Calculated properties

Within a mean-field microkinetic model on r²SCAN+rVV10//rev-vdW-DF2 (worse than guessing on published processes), thermal ALD Rh on Rh(211), pulse sequence [RhCl(CO)$_2$]2 → CH$_3$OH (doses: 10 Pa for 2 s then 100 Pa for 10 s, with 5 s purges) (remark: this model missed its lab check; every site acts as a step edge in the model; the model has no sink for the precursor's carbon, so any that stays limits growth; the slab's lower magnetic state isn't used; no growth of Rh; that may be false, as this functional puts deposition too far uphill) is found to have a net Rh gain per ALD cycle at a substrate temperature of 100 °C of 0.00 atoms/nm² and a net Rh gain per ALD cycle at a substrate temperature of 200 °C of 0.11 atoms/nm².